formula & symmetry & case & method & remark & result \\
\hline
tetragonal Ir5Co4(100) surface & I4/mmm & slab thickness = 7.8 Å & DFT (r2SCAN) & not the ground state & vacuum work function 4.62 eV \\
tetragonal La5Ag2Zn & I4/mcm & V_La[0] defect (14-fold site), 32 atoms per supercell & hybrid DFT (HSE06) & - & density of electronic states g(E) within roughly 0.4 eV on either side of the Fermi level 0.923 states/eV per atom \\
orthorhombic Ta7In & Cmmm & - & optPBE-vdW & - & density of electronic states g(E) within roughly 0.4 eV on either side of the Fermi level 0.851 states/eV per atom \\
orthorhombic LaFe2PN(100) surface & Cmcm & slab thickness = 5.6 Å & AM05 & - & vacuum work function 3.32 eV \\
cubic TiTaNbIr & F-43m & Nb_Ta[0] defect, 32 atoms per supercell & hybrid DFT (HSE06) & - & density of electronic states g(E) within roughly 0.4 eV on either side of the Fermi level 0.723 states/eV per atom \\
tetragonal Co2PdSi2 & P4/mbm & Bi_Si defect, site fraction 1/12 & optB88-vdW & - & density of electronic states g(E) within roughly 0.4 eV on either side of the Fermi level 0.554 states/eV per atom \\
monoclinic CdHg3ZnTe5 & C2 & - & hybrid DFT (HSE06) & - & calculated largest gap near EF 0.506 eV; calculated HOMO-LUMO energy gap ΔEHL 0.506 eV \\
orthorhombic MgY3Ir2RhZn2(010) surface & Amm2 & slab thickness = 18.5 Å & optB88-vdW & doubtful: it includes the strain energy of another functional's geometry & surface energy 1.60 J/m^2 \\
cubic Cs3IrH6(110) surface & Fm-3m & slab thickness = 12.7 Å & TM & doubtful: it includes the strain energy of another functional's geometry & surface energy 0.36 J/m^2 \\
tetragonal ZrTiPd2Cu2In2 & P-4m2 & Ge_In defect (14-fold site), site fraction 1/8 & DFT (r2SCAN) & - & lattice parameter a 4.473 Å; c-axis lattice parameter 6.502 Å; average distance from the dopant site to its 14 nearest neighbors 2.932 Å; per-atom volume change ΔV/V0 -0.981 % \\
TeSe2 & - & freestanding sheet & r2SCAN+D3(BJ)-ATM & - & conduction band minimum below the vacuum level 5.06 eV \\
CdSn5Se6 & C2/m & - & DFT (r2SCAN) & doubtful: the gap is so narrow that the bands may be inverted & me* 0.21 m_0 \\